| formula | space group | theory | result |
|---|---|---|---|
| Ag₂RbAsS₄ | I-42m | r2SCAN+rVV10 | mean Bader basin volume (Rb) 24.5 Å³; mean Bader basin volume (Ag) 22.6 Å³; mean Bader basin volume (As) 14.2 Å³; mean Bader basin volume (S) 26.6 Å³ |
| ScNdGe | I4/mmm | DFT (r2SCAN) | permittivity at 633 nm (ε1) 4.5; permittivity at 633 nm (ε2) 20 |
| SnPd₃Sc | Cmcm | DFT (r2SCAN) | colour CIELAB (L*) 73; colour CIELAB (a*) 2; colour CIELAB (b*) 3; colour CIELAB (C*) 3 |
| ZnErCsTe₃ | Cmcm | r2SCAN+rVV10 | mean Bader basin volume (Cs) 38.8 Å³; mean Bader basin volume (Er) 16.7 Å³; mean Bader basin volume (Zn) 16.3 Å³; mean Bader basin volume (Te) 46.2 Å³ |
| MnKCs₂As₂ | Ibam | hybrid DFT (HSE06) | calculated gap of one spin 1.92 eV |
| InBa₅I₄ | I4/m | r2SCAN+rVV10 | permittivity at 633 nm (ε1) 0.74; permittivity at 633 nm (ε2) 5.3 |
| Pt₅CaP | P4/mmm | DFT (r2SCAN) | mean Bader charge (Ca) 1.34 e; mean Bader charge (Pt) -0.34 e; mean Bader charge (P) 0.34 e |
| C28H18N6 | P-1 | r2SCAN+rVV10 | energy above hull 265 meV/atom; cohesive energy 5.42 eV/atom; density 1.49 g/cm³ |
| SnPdRhLa | P-6m2 | DFT (r2SCAN) | states at the Fermi level 0.51 per eV per atom |
| MgTeO₄ | P2/c | DFT (r2SCAN) | elastic constant (C46) 2.5 GPa |
| AgKSbBr₅ | C2/c | r2SCAN+rVV10 | field gradient Vzz (K) -1.74 ×10²¹ V/m²; field gradient's asymmetry (K) 0.69; quadrupole coupling size (K) 2.54 MHz; highest NQR line (K) 1.37 MHz; field gradient Vzz (Ag) 3.42 ×10²¹ V/m²; field gradient's asymmetry (Ag) 0.83 |
| Pt₂NiTe₆ | C2/m | r2SCAN+rVV10 | calculated band gap 0.00 eV |